Simulation summary

Crystal; Space group; System; Functional; Result
rhombohedral CdCN2; R-3m, No. 166; strained +2.4% in shear between [11-20] and [0001]; HSE; "calculated lowest direct bandgap 3.673 eV; energy relative to the unstrained structure 0.341 meV atom⁻¹; shearing stress (τ) 0.334 GPa"
trigonal LiRhSe2; P-3m1, No. 164; pressurized to 4 GPa; HSE; calculated lowest direct bandgap 1.550 eV
tetragonal Pb2ZrTiO6; P4/mmm, No. 123; -; GW (G0W0 from r2SCAN); calculated lowest direct bandgap 2.944 eV
rhombohedral Si2Ge3; R3m, No. 160; pressurized to 3 GPa; TM; calculated lowest direct bandgap 0.960 eV